First-principles data

DFT-r2SCAN gives a phosphorus-for-tellurium substitution (P<sub>Te</sub>) (next to 4 Ag and 2 Bi) in Ag<sub>3</sub>BiTe<sub>4</sub> (C2/m) (1 out of 12) a substitution energy of 1.20 eV.